Simulation summary

With DFT-r2SCAN, we obtain for FeCoPt2 in P4/mmm a shear modulus G of 96 GPa and an E-modulus of 251 GPa.
With DFT-r2SCAN, we obtain for NaCuTe2 in P4/nmm a shear modulus G of 10 GPa and an E-modulus of 28 GPa.